Calculated properties

Crystal; Symmetry; Case; experimental value; Theory; Remark; Result
Aurivillius-phase strontium bismuth tantalate; Cmc21, No. 36; Ir_Ta; -; r²SCAN with HSE06 band edges; "spin-orbit coupling matters here, and is left out; less sure for a partly filled d or f shell; the host's gap is unsure"; "(0/+1) CTL above the VBM 1.43 eV; donor ionization energy (0/+1) 2.34 eV; acceptor ionization energy (-1/0) 2.13 eV; (-1/0) CTL below the CBM 1.64 eV; (-2/-1) CTL above the VBM 2.38 eV; (-2/-1) CTL below the CBM 1.38 eV"
diamond-cubic germanium; Fd-3m, No. 227; Cu_Ge; Ge (Fd-3m): defect level above the valence band = 0.04 eV (for Cu, acceptor), defect level below the conduction band = 0.26 eV (for Cu, acceptor); DD-RSH-CAM; "an unsure finite-size correction; spin-orbit coupling matters here, and is left out; may be too deep; less sure for a partly filled d or f shell; this method missed its lab check"; "acceptor ionization energy (-1/0) 0.12 eV; (-1/0) CTL below the CBM 0.60 eV"
Mo_i in amorphous Ga2O3; -; average of the lowest-energy sites of the cells; -; DD-PBE0 on r²SCAN geometries; "not checked against measurements; a learned potential made the glass; charge or spin leaves the guest in some cells; an electronic state is unsure; this method may prefer other sites"; (+3/+5) CTL above the VBM 2.76 eV
GaAl7N8; Cm; Ir on Al's site, an ordered alloy, on the 4b site with 4 N neighbours at a mean 1.89 Å; -; HSE06; "spin-orbit coupling matters here, and is left out; less sure for a partly filled d or f shell; a charge may not be stable; the host's gap may be too narrow"; "(-3/-2) CTL above the VBM 4.93 eV; (-3/-2) CTL below the CBM 0.29 eV"
ferroelectric lithium tantalate; R3c, No. 161; Br_O; -; G0W0 from r²SCAN + r²SCAN relaxation energies; "the host's gap is unsure; not converged with the cell's size; not checked against measurements"; (+1/+3) CTL above the VBM 1.32 eV
monoclinic HfO2; P21/c; F on O's site next to In on Hf's site, in its lowest form at each charge; -; DD-r²SCAN; not checked against measurements; "(0/+1) CTL above the VBM 0.83 eV; rate of change with pressure of E_T − E_V for the (+1/0) level -1 meV/GPa; d(E_C − E_T)/dp, +1/0 level 9 meV/GPa"
4H-silicon carbide; -; C_Si–V_Si pair, h and k Si sites, moment 0 μB for q = 0 and 1 μB for q = -1, metastable structure for q = -1; -; HSE06; "the spin is unsure; may be a broken-symmetry spin state"; "acceptor ionization energy (-1/0) 1.58 eV; (-1/0) CTL below the CBM 1.56 eV"
alpha-alumina; -; C_O, net spin moment: 0 μB for charge +2, 1 μB for charge +1; -; r2SCAN; "it has rearranged away from the named sites; one charge is never the lowest (negative U); this method missed its lab check"; "(+1/+2) CTL above the VBM 1.86 eV; (+1/+2) CTL below the CBM 5.29 eV"